Calculated properties

At the hybrid DFT (HSE06) level, CuNb₂Sb₃ (P-4m2) shows a compression modulus of 134 GPa.
At the rVV10 level, Zr₂TiS₃H₃Br₃ (Cm) shows a compression modulus of 47 GPa.